Crystal, Space group, Case, Method, Remark, Work function Φ [eV], observed
tetragonal Ti4CoCu3, I4mm, "(100) face, 6.4 Å film", DFT-LDA, -, 4.36, -
Nb2CSSe, -, sheet, DFT-LDA, doubtful, 5.27, -
orthorhombic Ti2Rh, Cmcm, "(001) face, 10.9 Å film", GGA-PBEsol, -, 4.40, -
monoclinic Ir3Se2Te4, C2/m, "(110) face, 7.7 Å film", BLYP, -, 4.59, -
tetragonal ZrTa2WC4, I-4m2, "(100) face, 6.7 Å film", r²SCAN, -, 3.28, -
VW2GeSi5, I4mm, "(110) surface, 9.0 Å film", r²SCAN+SOC, -, 4.28, -
Sc6Zn5Sn, -, "(010) film, about 7 Å thick ({110} on the underlying cubic axes), with Lu for the outermost Sc", GGA-PBEsol, -, 3.68, -
Fe2Al, I41/amd, "(110) surface, 6.3 Å film", r²SCAN, -, 4.14, -
tetragonal Nb5Ru3, P4/mmm, "(110) face, 6.7 Å film", GGA-PBEsol, -, 4.39, -
monoclinic CoCu2, P2/m, "(001) face, 12.3 Å film", GGA-PBEsol, -, 5.08, -
HfZrMo, -, "(100) film, about 8 Å thick, with Sc for the outermost Zr", GGA-PBEsol, -, 3.25, -
monoclinic SnSeTe, C2/m, "(100) face, 5.8 Å film", GGA-PBEsol, -, 5.38, -
tetragonal Y4RuCu3, P4/mmm, "(110) face, 7.2 Å film", r²SCAN+SOC, -, 3.40, -
tetragonal Sc3Ni2Ga, P4/mmm, "(110) face, 6.7 Å film", DFT-LDA, -, 3.86, -
Ni2Al5, -, "(001) film, about 10 Å thick, with In for the outermost Al", GGA-PBEsol, -, 4.54, -
rhombohedral Sc3Zr2N4, R-3m, "(10-11) face, 11.0 Å film", r²SCAN+SOC, -, 3.65, -
Si2Te, -, "Cl_Te defect in a sheet, 1 in 8", GGA-PBEsol, doubtful, 4.09, -
CrB, -, "(100) film, about 9 Å thick, with W for the outermost Cr", TM, -, 4.99, -
Hf2Sn2PtSe10, -, "As_Se defect (site 3 of 10) in a sheet, 5% As", HSE, doubtful, 5.98, -
SrRh2As2, P21/c, "(001) surface, 8.4 Å film", GGA-PBEsol, -, 4.04, -
tetragonal ZrTa4C5, I4/mmm, "(110) face, 9.0 Å film", optB88-vdW, -, 3.80, "Ta0.8Zr0.2C (alloy): work function = 4.01 eV (polycrystal, 1800 K, effective work function for A = 120 A/cm2/K2, vacuum hot-pressed, thermionic emission)"
hexagonal Yb5Si3, P63/mcm, "(10-11) face, 4.8 Å film", r²SCAN, -, 2.88, -
FeRhSe2, P-4m2, "sheet, 2 layers", r²SCAN-L, -, 4.07, -
rhombohedral MgYAu4Zn2, R-3m, "(11-20) face, 6.7 Å film", HSE, -, 4.12, -
tetragonal CaPt4Ge2, P42/mnm, "(001) face, 7.9 Å film", HSE, -, 4.41, -
orthorhombic La2PdCu, Amm2, "(010) face, 5.9 Å film", GGA-PBEsol, -, 3.24, -
tetragonal Ta5Mo2, I4/mmm, "(100) face, 6.4 Å film", r²SCAN, -, 3.91, -
Pd2NiAu3Sn6, C2/m, "(110) surface, 12.1 Å film", DFT-LDA, -, 4.64, -
Cu2Al, -, "(001) film, about 11 Å thick", WC, -, 4.55, -
tetragonal Ni2AuCu, I-4m2, "(100) face, 3.7 Å film", DFT-LDA, -, 5.04, -
Sb4SeTe5, Imm2, "(100) surface, 4.3 Å film", GGA-PBEsol, -, 4.19, -
tetragonal Mo3Cr4, I4/mmm, "(110) face, 8.4 Å film", HISS, -, 4.82, -